Simulation summary

Crystal	Space group	Case	Method	Remark	²⁹Si principal hyperfine coupling constant (smallest in magnitude) [MHz]	Median-magnitude eigenvalue of A(²⁹Si) [MHz]	²⁹Si A-tensor eigenvalue of greatest magnitude [MHz]
4H-CSi	-	P–P complex (P(Si)–P(C)), 4H polytype, charge +1, spin 1/2, on the hexagonal site of C and the quasi-cubic site of Si, about Cs symmetry, nucleus: Si with 4 C at 1.88 to 1.89 Å, 2.77 Å from the atom with the most spin, mean of 2 alike	HSE06 hybrid DFT	this charge is never the stable one; the isotropic part lacks core polarization	-14.4	-14.8	-18.0
Si2N2O	Cmc21	Ni on Si's site, charge -1, spin 3/2, about C1 symmetry, nucleus: Si with 1 O at 1.63 Å and 3 N at 1.68 to 1.73 Å, 3.0 Å from the atom with the most spin	HSE06 hybrid DFT	the isotropic part lacks core polarization	0.62	1.59	2.14
diamond cubic Si	Fd-3m	Zn on Si's site next to interstitial Cr, charge 0, spin 2, about Cs symmetry, nucleus: Si with 3 Si at 2.34 to 2.38 Å, 1 Zn at 2.43 Å and 1 Cr at 2.70 Å, 2.7 Å from the atom with the most spin	HSE06 hybrid DFT	the isotropic part lacks core polarization	0.15	0.70	-6.00
α-quartz O₂Si	-	Li–C complex (Liᵢ–C(O)), charge 0, spin 1/2, about C1 symmetry, nucleus: Si with 3 O at 1.61 to 1.62 Å and 1 C at 1.83 Å, 1.83 Å from the atom with the most spin	HSE06 hybrid DFT	the isotropic part lacks core polarization	42.6	45.8	47.0
beta-N₄Si₃	-	substitutional Ir on the Si site, charge -1, spin 1, about Cs symmetry, nucleus: Si with 4 N at 1.67 to 1.79 Å, 2.8 Å from the atom with the most spin	HSE06 hybrid DFT	the ground state is unsure; the isotropic part lacks core polarization	2.86	5.07	5.36
tetragonal HfO₄Si	I4₁/amd, No. 141	Si–Si complex (Si(Hf)–Si(Hf)), charge +1, spin 1/2, about C1 symmetry, nucleus: Si with 4 O at 1.60 to 1.71 Å, part of the defect, 7.07 Å from the atom with the most spin	HSE06 hybrid DFT	the isotropic part lacks core polarization	0.01	0.06	-0.07
zinc-blende SiGe	F-43m	interstitial Mn, an ordered alloy, charge +2, spin 5/2, about Td symmetry, nucleus: Si with 4 Ge at 2.40 to 2.47 Å and 1 Mn at 2.51 Å, 2.51 Å from the atom with the most spin, mean of 4 alike	HSE06 hybrid DFT	the isotropic part lacks core polarization	2.77	2.77	5.39